Simulation summary

compound & symmetry & functional & g(E_F) [per eV per atom] \\
\hline
cubic Ba4AgTi3O12 & Im-3m & r²SCAN & 0.17 \\
YMg3Ag2 & C2/m & r²SCAN & 0.57 \\
orthorhombic La5Al2Te2 & Cmce & r²SCAN+rVV10 & 0.67 \\
orthorhombic Sc6RuCu5 & Cmmm & r²SCAN & 0.71 \\
orthorhombic Hf2TiRh3 & Immm & r²SCAN & 0.44 \\
orthorhombic BaPdSi2 & Cmcm & r²SCAN & 0.55 \\
Zr6RhBi & Pm-3 & r²SCAN & 1.09 \\
orthorhombic SrNi2Al3 & Cmcm & r²SCAN & 0.44 \\